Computed values

amorphous SiO2 with a surface OH concentration of 4.1 per nm², reaction O-H* + O-Sb(OEt)2* → (O)2Sb(OEt)* + EtOH (later ligand exchange; following O-H* + Sb(OEt)3 → O-Sb(OEt)2* + EtOH; the grafted Sb is bonded to one O of the surface), A = 1.45 nm² per surface cell by r2SCAN+rVV10 (remark: one patch of a glass that a learned potential made) → Bader charge of the reacting H atom at the transition state 0.64 e, Bader charge of the reacting Sb atom at the transition state 1.99 e